Task: estimate the transition-state theory on r2SCAN+rVV10 result for the reaction Mo(CO)6 → Mo(CO)5* + CO at a full inhibitor layer of methanesulfonic acid (bound by MeSO3H + OH* → CH3SO3* + H2O; 3.4 per nm²) on amorphous SiO2 surface bearing 4.1 OH groups per nm² (1.45 nm² slab cell, gas phase at 10 Pa) (remark: not checked against measurements; one patch of a glass that a learned potential made; the slab has a lower form; with estimated vibrations).
Answer: log10(A / s⁻¹) for the reaction from the adsorbed state at 250 °C 12.1 and log10 of the surface reaction rate constant relative to the adsorbed state, k in s⁻¹, T = 250 °C -7.2